| Formula | Space group | Method | Theoretical VBM–CBM gap [eV] |
|---|---|---|---|
| Li7AuN2 | Cmmm | r²SCAN | 0.26 |
| Ag2InAlTe4 | I-4 | HSE | 1.52 |
| Ba4Ti3O10 | Fmm2 | r²SCAN | 2.73 |
| KNaTe | P63mc | r²SCAN | 2.46 |
| GaAlN2 | P3m1 | HSE | 4.29 |
| Rb2MoSe4 | Pnma | an optimally tuned hybrid with spin-orbit coupling | 2.02 |
| NaAlMoO5 | Cc | HSE | 3.93 |
| LaICl2 | P21/m | HSE | 4.08 |
| Cs2LaAcO4 | P-3m1 | HSE | 4.08 |
| CoGaO3 | R3c | HSE | 3.53 |
| KNbSe2 | P63/mmc | r²SCAN | 0.88 |
| rhombohedral cesium lead trifluoride | - | DD-r²SCANH with spin-orbit coupling | 5.50 |